DFT results

compound & space group & case & expt. & method & result \\
\hline
chalcopyrite zinc silicon arsenide & I-42d & temperature: 300 & thermal conductivity 14 W/(m K) (298 K) & Boltzmann equation in PET-MAD, on a structure that the potential relaxed and DFT didn't & average lattice thermal conductivity at 300 K from the Boltzmann transport equation with a machine-learned potential 24.58 W/(m·K); lattice thermal conductivity along the most conductive direction at 300 K from the Boltzmann transport equation with a machine-learned potential 25.40 W/(m·K); lowest directional lattice thermal conductivity at 300 K from the Boltzmann transport equation with a machine-learning interatomic potential 22.95 W/(m·K); anisotropy factor κ$_{lat}$(max)/κ$_{lat}$(min) at T = 300 K from the BTE with MLIP force constants 1.11; direction-averaged LTC in the isotopically pure limit at 300 K (MLP-based phonon BTE) 25.62 W/(m·K); average phonon broadening relative to mode frequency at 300 K from the BTE with a machine-learning force field 0.48 % \\
thallium nickel fluoride (Tl$_2$Ni$_3$F$_8$) & C2/m & - & - & r2SCAN+U & G-modulus 13 GPa; Young's modulus 35 GPa \\
intermetallic Y$_2$AgAl$_3$ & Cm & - & - & r2SCAN meta-GGA & ρ 4.75 g/cc; energy relative to competing phases 21 meV atom⁻¹; cohesive energy E$_c$ 4.15 eV/atom; D(E$_F$) 0.46 per eV per atom \\
Aurivillius-phase barium bismuth tantalate & I4/mmm & (105) slab, differently terminated & - & r2SCAN meta-GGA & surface energy σ 1.20 J/m2 \\